Q: What does DFT-HSE06 give for monoclinic AsScSe₃ (P2₁/m)?
A: The avg. NN distance at the As site (6 neighbors) is 2.729 angstrom.

Task: estimate the DFT-PBEsol result for monoclinic AsBiTe₃ (P2₁/m).
Answer: avg. NN distance at the As site (6 neighbors) 2.897 angstrom

Q: What does DFT-r2SCAN give for monoclinic AlAsO₄ (P2/c)?
A: The avg. NN distance at the As site (6 neighbors) is 1.838 angstrom.

Task: estimate the DFT-r2SCAN result for monoclinic AsBiLu₂O₈ (C2).
Answer: avg. NN distance at the As site (6 neighbors) 2.090 angstrom